Computed values

When rhombohedral intermetallic InAl2 in R-3m is calculated with DFT-HSE06, the heat of formation is 0.27 eV atom⁻¹. When SrPd2Ga in R-3m is calculated with DFT-PBEsol, the heat of formation is -0.69 eV atom⁻¹.